Simulation summary

orthorhombic ordered Ba0.75Ca0.25S (Cmmm, #65) / PET-OMAD-S (machine-learned potential) / Hill shear modulus: 26.38 GPa / aggregate Young's modulus Y (VRH): 67.12 GPa / Voigt-Reuss-Hill Poisson ratio ν_VRH: 0.272 / isotropic aggregate VP: 4.549 km s⁻¹ / isotropic aggregate VS: 2.545 km s⁻¹ / elastic Debye temperature θD: 272.7 K
monoclinic SnPb2MgS4 (C2/m, #12), pressure: 3 GPa / r²SCAN / lowest ω_opt(Γ) (< 0 if imaginary): 53.80 1/cm
Na2ZrCl6 (R-3) / r2SCAN+D3(BJ) / lowest ω_opt(Γ) (< 0 if imaginary): 43.29 1/cm
trigonal Mg2Ag2Sr3P4 (P-3m1, #164) / HSE / formation energy from the elements: -1.0 eV/atom
hexagonal Zn3SeTe2 (P6_3mc, #186) / r2SCAN+D4 / hole eff. mass (directional harmonic avg.): 0.279 m₀
BaLuTe2 (R-3m), on the lattice of BaLaTe2 / GGA-PBEsol / bulk resistivity × MFP, basal plane: 21.73 10⁻¹⁶ Ω m² / product of resistivity and electron mean free path along the c direction: 28.21 10⁻¹⁶ Ω m²
Ga4NP2Sb (P3m1), -2% uniaxial strain along [1-100] / MACE-MPA-0 (machine-learned potential) / lowest ω_opt(Γ) (< 0 if imaginary): 40.81 1/cm
orthorhombic Au2TaMg (Pmmm, #47) / HSE / mean density of states in a window of roughly ±0.2 eV centred on EF: 0.457 states/eV per atom / Fermi velocity averaged over the Fermi surface: 7.666 10⁵ m/s / Hill shear modulus: 52.07 GPa / aggregate Young's modulus Y (VRH): 138.0 GPa / Voigt-Reuss-Hill Poisson ratio ν_VRH: 0.325 / isotropic aggregate VP: 3.750 km s⁻¹